[HSE06] ordered Ba₀.₂₅Ca₀.₇₅Se in I4/mmm: E_f = -2.16 eV/atom
[WC] Na₅AuCl₄ in C2/m (remark: doubtful: it includes the strain energy of another functional's geometry): E_f = -1.53 eV/atom
[HSE06] IrSbTe in P2₁3, +2% (111) biaxial strain: computed band gap Eg = 1.15 eV
[PBEsol] Ni₂CuAl₅ in Imm2: density of states within about 0.2 eV of the Fermi energy = 0.399 states/eV per atom
[r2SCANh] In₃AlNAs₃ in P3m1: computed band gap Eg = 0.22 eV
[PET-MAD-S 1.6 (machine-learned potential)] Ga4NP2As in P3m1, at 7.5 GPa: volume = 17.3 Å³ per atom
[SCAN0] Cd₃Zn₃Se₅Te in P3m1: computed band gap Eg = 2.23 eV
[HSE12s] SnTaVS6 in P-31m (remark: not the ground state): net magnetization = 0.15 μ_B/atom
[PET-OMat-S (machine-learned potential)] Mg2TeO5 in Cmcm (remark: without LO-TO splitting): highest Γ-point phonon frequency = 800 cm⁻¹
[HSE06] Nb6Pt7 in R-3m: density of states within about 0.4 eV of the Fermi energy = 0.680 states/eV per atom
[PBEsol+DMFT] CoNiAgCu in Pmm2, under uniaxial strain of +1% in the [001] direction, other dimensions fixed: largest paramagnetic-state d-shell local moment at long times = 1.389 μ_B, highest instantaneous on-site magnetic moment of the d electrons = 1.764 μ_B, ratio of the quasiparticle effective mass to the band mass = 4.247
[PBEsol+DMFT] D019 WCo₃ in P6₃/mmc: largest paramagnetic-state d-shell local moment at long times = 0.206 μ_B, highest instantaneous on-site magnetic moment of the d electrons = 1.454 μ_B, ratio of the quasiparticle effective mass to the band mass = 1.487
[r²SCAN] Mg₂Pb₂SnSe₅ in I4/mmm: volume = 26.0 Å³ per atom
[r²SCAN] BaZnSn3 in I4mm: volume = 28.7 Å³ per atom
[r²SCAN] NaFeAlH₆ in P312, -1.5% (0001) biaxial strain (remark: doubtful): harmonic average of the effective mass of holes over crystal directions = 6.287 m₀
[BEEF-vdW] ordered InAs₀.₅P₀.₅ in P4/mmm, [001], [110] shear strain component = +2.25%: density of states within about 0.2 eV of the Fermi energy = 0.626 states/eV per atom, mean magnitude of the group velocity on the Fermi surface = 6.083 10⁵ m/s
[WC] L21 Co₂MnGa: net magnetization = 1.02 μ_B/atom; vs observed: saturation moment per atom 1.01 μB (cubic Heusler)
[r²SCAN] IrCo2NiGa4 in R-3m: net magnetization = 0.27 μ_B/atom
[PBEsol+DMFT] ordered ScRu₂Ga₀.₅In₀.₅ in P4/mmm: largest paramagnetic-state d-shell local moment at long times = 0.183 μ_B, highest instantaneous on-site magnetic moment of the d electrons = 1.475 μ_B, ratio of the quasiparticle effective mass to the band mass = 1.208
[mTASK] TaMo₃S₈ in Imm2, fixed TaMo₃Se₈ cell: density of states within about 0.4 eV of the Fermi energy = 0.208 states/eV per atom
[r²SCAN] NpOs₂Si₂ in I4/mmm (remark: doubtful): G_VRH = 90.18 GPa, isotropic Young's modulus in the Voigt–Reuss–Hill (VRH) scheme = 230.6 GPa, elastic stiffness constant C11 = 289.4 GPa, elastic stiffness constant C12 = 137.4 GPa, elastic stiffness constant C13 = 108.6 GPa, elastic stiffness constant C33 = 278.3 GPa
[r²SCAN] Pb₃STe₂ in P3̄m1: D_calc = 7.880 g/cm3, average nearest-neighbour interatomic distance = 3.140 angstrom, unit cell dimension a = 4.488 angstrom, c lattice constant = 10.98 angstrom, average Pb-site bond length (first coordination sphere) = 3.180 angstrom
[r²SCAN] Co3RuNi4Si4 in P-1: ΔE relative to the Pm configuration = 33.74 meV atom⁻¹
[PBEsol] BaSr2ZnTe4 in P2/m: D_calc = 5.254 g/cm3, average nearest-neighbour interatomic distance = 3.113 angstrom, unit cell dimension a = 8.132 angstrom, b lattice parameter = 4.487 angstrom, c lattice constant = 8.215 angstrom, β (conventional cell) = 110.5 °
[SevenNet-l3i5 (machine-learned potential)] NiCu₂In₃ in P3m1: E_f = 0.17 eV/atom
[PBEsol] B2AsSb in R3m, on the lattice of B2PSb: Debye temperature (elastic) = 568.2 K
[PBEsol+SOC] NaTi2O4 in Fd-3m: density of states within about 0.4 eV of the Fermi energy = 0.345 states/eV per atom
[HSE06] ZnS in P3m1: computed band gap Eg = 3.28 eV; vs observed: ZnS (phase not stated): band gap 3.7 eV (bulk)
[PBEsol] TiCo₈ in I4/mmm: density of states within about 0.2 eV of the Fermi energy = 1.134 states/eV per atom, DOS spin polarization near EF = -61.14 %, maximum site-projected spin moment = 1.376 μ_B
[PBEsol] In₂Al₂N₃Sb in R3m: E_f = -0.51 eV/atom
[DD-r2SCANH] CB₄Cl₆O in R3m: computed band gap Eg = 7.55 eV
[PET-OMat-S (machine-learned potential)] CuCd₂GaS₄ in Pmn2₁: G_VRH = 23.08 GPa, isotropic Young's modulus in the Voigt–Reuss–Hill (VRH) scheme = 61.54 GPa, polycrystalline Poisson's ratio ν (Hill average) = 0.333, longitudinal wave speed cL in a polycrystal = 4.524 km s⁻¹, S-wave velocity of the polycrystalline material = 2.263 km s⁻¹, Debye temperature (elastic) = 268.1 K